Simulation summary

compound, space group, method, remark, result
CuGa3P2Se2, P-4m2, r2SCAN, -, lowest optical phonon at the zone centre (negative if imaginary) 60.52 cm⁻¹
TaPd6Al, P4/mmm, MACE-MPA-0 (machine-learned potential), without LO-TO splitting, highest zone-center phonon 230 cm⁻¹